DFT (r2SCAN) run on Hf4GeSb7 (Pm) finished: 11 component of the elastic stiffness tensor in Voigt notation = 158 GPa, 12 component of the elastic stiffness tensor in Voigt notation = 73.1 GPa, 13 component of the elastic stiffness tensor in Voigt notation = 57.7 GPa, 22 component of the elastic stiffness tensor in Voigt notation = 156 GPa, 23 component of the elastic stiffness tensor in Voigt notation = 52.8 GPa, 33 component of the elastic stiffness tensor in Voigt notation = 184 GPa